DFT results

When CuZnF₆ (R3̄) is calculated with r²SCAN, the d ln M/d ln V is -0.50 and the bulk modulus −V(∂P/∂V) is 32.6 GPa. When Ti₄CrAu₃ (P4/mmm) is calculated with r²SCAN, the d ln M/d ln V is 4.44 and the bulk modulus −V(∂P/∂V) is 133 GPa.